Calculated properties

Compound & Space group & Case & Theory & Remark & Surface energy [J/m^2] & measured \\
\hline
HfNbCN & P4/mmm & (110) surface, 6.7 Å film & PET-OMat-S (machine-learned potential) & - & 1.23 & - \\
α-ZrSi & Pnma & (100) surface, 3.5 Å film & MACE-MPA-0 (machine-learned potential) & - & 2.19 & - \\
Ti2AlAs & Imm2 & (100) surface, 3.4 Å film & MACE-MPA-0 (machine-learned potential) & - & 1.26 & - \\
Bi$_3$SbSeTe$_5$(010) slab & Cm, #8 & 6.5 Å film & GGA-PBE & doubtful: the cell's symmetry or starting geometry may have kept it from a lower structure & 0.29 & - \\
thortveitite-type In$_2$Si$_2$O$_7$(110) slab & - & 5.2 Å film & PET-OMat-S (machine-learned potential) & - & 0.84 & - \\
ordered Ga$_{0.2}$Al$_{0.8}$As(100) slab & I$\bar{4}$, #82 & 13.5 Å film & PET-MAD-S 1.6+D3(BJ) (machine-learned potential) & - & 1.59 & - \\
CoNi$_2$Cu$_2$(110) slab & I4/mmm, #139 & 5.3 Å film & GGA-PBEsol & - & 2.41 & - \\
AgPt3Au2 & C2 & (100) surface, 7.0 Å film & MACE-MPA-0 (machine-learned potential) & - & 1.00 & - \\
TiSe & Pnma & (001) surface, 9.4 Å film & r²SCAN & - & 1.11 & - \\
half-Heusler ScAuSn & F-43m & (110) surface, 4.5 Å film & GGA-PBEsol & - & 1.31 & - \\
ordered Cd$_{0.5}$Zn$_{0.5}$O(11$\bar{2}$0) slab & P3m1, #156 & 6.8 Å film & r²SCAN & doubtful: it includes the strain energy of another functional's geometry & 0.85 & - \\
fluorite-type CoSi$_2$(111) slab & - & 12.3 Å film & GGA-PBE & doubtful: it includes the strain energy of another functional's geometry & 1.57 & - \\
TiPtSi$_2$(100) slab & Pmn2$_1$, #31 & 4.0 Å film & PET-MAD-S 1.6 (machine-learned potential) & - & 1.30 & - \\
ordered Ge$_{0.5}$Si$_{0.5}$O$_2$(110) slab & C222$_1$, #20 & 10.2 Å film & GGA-PBE & - & 0.99 & - \\
CoNiSi$_2$(001) slab & P2$_1$, #4 & 17.9 Å film & r²SCAN & - & 1.36 & - \\
3C-GaP(110) slab & - & 7.8 Å film & PET-MAD-S 1.6 (machine-learned potential) & - & 0.87 & surface energy 1.9 J/m² (zinc-blende, (110) face) \\
zinc-blende GaBi(110) slab & - & 9.1 Å film & PET-MAD-S 1.6 (machine-learned potential) & - & 0.41 & - \\
face-centered cubic In(311) slab & - & 9.7 Å film & r2SCAN+D4 & - & 0.45 & In (I4/mmm): mean surface energy 0.6 J/m² \\
PtNiCu$_2$(010) slab & Cm, #8 & 7.9 Å film & PET-OMat-S (machine-learned potential) & - & 1.89 & - \\
Cd3F2Br4 & I4/mmm & (100) surface, 4.1 Å film & SevenNet-l3i5+D3(BJ) (machine-learned potential) & - & 0.25 & - \\
ScGaO$_3$(001) slab & C2/m, #12 & 5.9 Å film & SevenNet-l3i5 (machine-learned potential) & - & 1.14 & - \\
Sn$_2$Si$_3$C$_4$Ge(11$\bar{2}$0) slab & R3m, #160 & 5.1 Å film & r²SCAN & doubtful: it includes the strain energy of another functional's geometry & 1.44 & - \\
WMo$_2$(110) slab & I4/mmm, #139 & 8.9 Å film & EAM (force field) & - & 2.32 & - \\
CoB(001) slab & Pnma, #62 & 7.8 Å film & LDA & - & 3.84 & - \\
WMo & Cmmm & (010) surface, 11.1 Å film & EAM (force field) & - & 2.38 & - \\
AlB3N4 & P3m1 & (11-20) surface, 6.8 Å film & PBE+D3 & doubtful: it includes the strain energy of another functional's geometry & 1.18 & - \\
CsCl-type HfCo(110) slab & - & 4.5 Å film & GGA-PBE & - & 1.61 & - \\
Ag$_2$In(11$\bar{2}$0) slab & R$\bar{3}$m, #166 & 7.8 Å film & r²SCAN & doubtful: it includes the strain energy of another functional's geometry & 0.60 & - \\
ordered NaCl$_{0.6}$Br$_{0.4}$(100) slab & C2/m, #12 & 13.6 Å film & MACE-MPA-0+D3(BJ) (machine-learned potential) & - & 0.39 & - \\
PtPd(110) slab & I4$_1$/amd, #141 & 5.6 Å film & GGA-PBE & - & 1.82 & - \\
In$_2$AlP$_2$Sb(100) slab & Imm2, #44 & 10.5 Å film & PET-OMat-S (machine-learned potential) & - & 0.48 & - \\
InGa$_2$Al$_2$Sb$_5$(11$\bar{2}$0) slab & R3m, #160 & 4.5 Å film & GGA-PBE & - & 0.36 & - \\